Simulation summary

crystal & case & method & remark & result \\
\hline
interstitial Au impurity in a-Si:H with hydrogen concentration of 10 at.% & EF = Eg/2 above the VBM & DD-PBE0 on r²SCAN geometries & not checked against measurements; a learned potential made the glass; no lower charge was tried & ground-state charge state -1 e \\
F on O's site in amorphous In-Ga-Zn oxide (In:Ga:Zn = 1:2:1) & at an O site originally bonded to Zn at 1.87 Å, Zn at 1.91 Å, In at 1.99 Å & r²SCAN & a learned potential made the glass; not checked against measurements; one site in one model; the ion has left its site, so it's more like an interstitial near a neutral vacancy; includes a lasting rearrangement of the glass & (+/-) thermodynamic transition level below the conduction band edge -0.39 eV \\
gaseous [Al(NMe2)3]2 & name: tris(dimethylamido)aluminium dimer & ωB97M-V//ωB97X-D3(BJ) & - & N 2p character of the vertically ionized orbital 75 %; H 1s character of the vertically ionized orbital 18 %; rms radius of the hole orbital for vertical ionization 1.6 Å \\
aqueous-phase Si–O bond cleavage by H2O, aided by H₃PO₄, in the SiO_xN_y model cluster Si(OSiH₃)₂(NH₂)-OSiH₃ & plus 3 explicit H2O, etchant conc. 1 M, proceeding associatively & ωB97M-V/SMD//B3LYP-D4 & this method missed its lab check & electronic energy of the product complex relative to the isolated reactants -58.5 kJ mol⁻¹ \\
the gas-phase dissociative electron attachment e⁻ + CH2Cl → CHCl + H⁻ & - & PBE0-D3(BJ)//ωB97X-D3(BJ) & not checked against measurements; a ground state's spin is unsure & thermodynamic threshold energy at 0 K 3.92 eV \\
gaseous SiCp⁻ & rearranged, anion of: (cyclopentadienyl)silicon & ωB97M-V//ωB97X-D3(BJ) & a ground state's spin is unsure & ground-state spin multiplicity (2S + 1) 1 \\
the reaction N2H4* → NH2NH* + H* on Rh(111) precovered with 6.0 Cl per nm² & 1.01 nm² cell & optB88-vdW//rev-vdW-DF2 & the same calculation in rev-vdW-DF2 missed its lab check on clean surfaces' barriers; any barrier to entering the layer is left out & ETS relative to the gas-phase reactant -0.55 eV \\
model SiOCH: methylated a-SiO₂, 2.8 Si-CH₃ nm⁻², 1.4 OH nm⁻² & reaction O-[C3H9Si]* + Ta(NtBu)(NMe2)3 → O-Ta(NtBu)(NMe2)2* + [C3H9Si]NMe2 (Ta(NtBu)(NMe2)3 = (tert-butylimido)tris(dimethylamido)tantalum) at a full inhibitor layer of (dimethylamino)trimethylsilane (bound by SiMe3(NMe2) + H* → SiC3H9* + C2H7N; 0.7 per nm²), cell footprint 1.45 nm², gas pressure set to 10 Pa & transition-state theory on rev-vdW-DF2//r²SCAN+rVV10 & not checked against measurements; from a constrained structure, not a true saddle; one patch of a glass that a learned potential made; the slab may have a lower form; with estimated vibrations & lg(r_net / s⁻¹) per site, competing pathways excluded, T = 150 °C -16.8; lg(r_net / s⁻¹) per site, competing pathways excluded, T = 250 °C -14.3; lg(r_net / s⁻¹) per site, competing pathways excluded, T = 350 °C -12.5 \\
Al(111) + 21.8 O/nm² (adsorbed on the bare surface) & reaction O(g) → O(surface), 0.83 nm² supercell & r²SCAN+rVV10 & this method missed its lab check; a rebuilt layer, which a real surface needn't reach & mean differential reaction energy over the range from zero to this coverage -7.99 eV \\
an O vacancy holding two H in amorphous In-Ga-Zn oxide (In:Ga:Zn = 2:1:1) & mean over sites & DD-PBE0 & a learned potential made the glass; not checked against measurements; a larger cell would probably lower r2SCAN's barrier at some sites & lowest one-step barrier height ΔE‡ for converting a pair of M–H species to H₂ (q = 0) 1.46 eV \\
Si0.5Ge0.5(100)-(2×1), with one H on each dimer atom, then modified (added HCl: 1.6 per nm²) & recoil ejection of GeH2 from the surface, kick along the outward normal to the group GeH2 as a whole, which has 1 Ge-Ge and 1 Ge-Si bonds to the surface and whose Ge lies 1.82 Å below the highest atom, 1.22 nm² cell at 0 K & HSE06 on r²SCAN geometries & not checked against measurements & single-point removal energy of neutral GeH₂ with no geometry optimization 4.35 eV \\
initially clean w-ZnO(101̄0) with 8.9 nm⁻² O exchanged for S & reaction O(surface) + H2S(g) → S(surface) + H2O(g), 1.34 nm² supercell & rev-vdW-DF2//r²SCAN+rVV10 & not checked against measurements; a rebuilt layer, which a real surface needn't reach & mean differential reaction energy over the range from zero to this coverage -0.87 eV; mean energy of reaction for raising the coverage from 6.0 per nm² to this value -0.79 eV \\